First-principles data

When FePd6Al (Cmmm) is calculated with DFT-r2SCAN, the nearest neighbours (Pd–Al) is 2.52 Å and the nearest neighbours (Fe–Pd) is 2.57 Å.
When Eu5Pt2 (C2/c) is calculated with DFT-r2SCAN, the nearest neighbours (Eu–Pt) is 2.96 Å.
When tetragonal Zr2FeIr3Si4 (zirconium iron iridium silicide) (#115) is calculated with DFT-r2SCAN, the nearest neighbours (Ir–Si) is 2.33 Å, the nearest neighbours (Fe–Si) is 2.37 Å and the nearest neighbours (Zr–Si) is 2.97 Å.
When C28H40Cl4N2Nb (P1) is calculated with r2SCAN+rVV10, the nearest neighbours (H–C) is 1.08 Å, the nearest neighbours (N–C) is 1.32 Å, the nearest neighbours (C–C) is 1.38 Å, the nearest neighbours (N–Nb) is 2.20 Å and the nearest neighbours (Nb–Cl) is 2.34 Å.
We ran DFT-r2SCAN on hexagonal C2GaNb4S (#187) and found that its nearest neighbours (Nb–C) is 2.18 Å, its nearest neighbours (Nb–S) is 2.59 Å and its nearest neighbours (Nb–Ga) is 2.83 Å.
We ran r2SCAN+rVV10 on SnSO4 (Pnma) and found that its nearest neighbours (S–O) is 1.46 Å and its nearest neighbours (Sn–O) is 2.24 Å.
We ran DFT-r2SCAN on Ti5Ge3C (P63/mcm) and found that its nearest neighbours (Ti–C) is 2.15 Å, its nearest neighbours (Ti–Ge) is 2.64 Å and its nearest neighbours (Ti–Ti) is 2.64 Å.
When monoclinic intermetallic Y8RhZn2 (#12) is calculated with DFT-r2SCAN, the nearest neighbours (Y–Zn) is 2.82 Å and the nearest neighbours (Y–Rh) is 2.88 Å.